DFT results

NbMoB4 in P6/mmm, 1 + 1 superlattice by mTASK → electronic DOS in a window of about ±0.4 eV centered on the Fermi energy 0.343 states/eV per atom
trigonal yttrium hafnium carbide (YHf$_2$C$_3$) in P$\bar{3}$m1 by r2SCAN-L → electronic DOS in a window of about ±0.4 eV centered on the Fermi energy 0.341 states/eV per atom
orthorhombic intermetallic PdAl in Pnma by SOGGA11 → electronic DOS in a window of about ±0.4 eV centered on the Fermi energy 0.266 states/eV per atom
NbCoSi in Pnma by optB86b-vdW → electronic DOS in a window of about ±0.4 eV centered on the Fermi energy 0.543 states/eV per atom
tetragonal intermetallic Pd$_2$AgZn in P4/mmm by SCAN → electronic DOS in a window of about ±0.4 eV centered on the Fermi energy 0.236 states/eV per atom
monoclinic LaScPd$_2$InGa in P2/c, 2 + 2 superlattice by DFT-r2SCAN → electronic DOS in a window of about ±0.4 eV centered on the Fermi energy 0.640 states/eV per atom
D022 titanium trialuminide by SCAN → electronic DOS in a window of about ±0.4 eV centered on the Fermi energy 0.439 states/eV per atom
rhombohedral intermetallic Sc$_4$Cu$_2$ZnAl in R$\bar{3}$m by DFT (LDA) → electronic DOS in a window of about ±0.4 eV centered on the Fermi energy 0.937 states/eV per atom
SrCoPdGa in P21/m, 2 + 2 superlattice by DFT-r2SCAN → electronic DOS in a window of about ±0.4 eV centered on the Fermi energy 0.507 states/eV per atom, spin polarisation in the vicinity of the Fermi level -23.17 %, maximum local spin moment 1.724 Bohr magnetons
La2Ir3NiAs2P2 in P-4m2, 1 + 1 superlattice by DFT-r2SCAN → electronic DOS in a window of about ±0.4 eV centered on the Fermi energy 0.581 states/eV per atom
hexagonal intermetallic NbTaAl in P6$_3$/mmc by DFT-PBEsol → electronic DOS in a window of about ±0.4 eV centered on the Fermi energy 0.716 states/eV per atom
rhombohedral intermetallic Mg$_4$RhNi$_2$Ag in R$\bar{3}$m by DFT-r2SCAN → electronic DOS in a window of about ±0.4 eV centered on the Fermi energy 0.431 states/eV per atom
orthorhombic intermetallic YCu$_2$Ni$_2$In in Imm2, 1 + 1 superlattice by DFT (LDA) → electronic DOS in a window of about ±0.4 eV centered on the Fermi energy 0.624 states/eV per atom
δ′-niobium nitride by r2SCAN-L → electronic DOS in a window of about ±0.4 eV centered on the Fermi energy 0.206 states/eV per atom
tetragonal TiNbMoRu$_4$Ag in P4mm, 2 + 2 superlattice by DFT-PBEsol → electronic DOS in a window of about ±0.4 eV centered on the Fermi energy 0.580 states/eV per atom
Cs3RbK2Bi2 in P3m1 by DFT (LDA) → electronic DOS in a window of about ±0.4 eV centered on the Fermi energy 0.872 states/eV per atom